1. ordered SrSe0.25S0.75 [Pm-3m]: WC excess enthalpy over a mechanical mixture of Fm-3m SrS and Fm-3m SrSe 11.43 meV atom⁻¹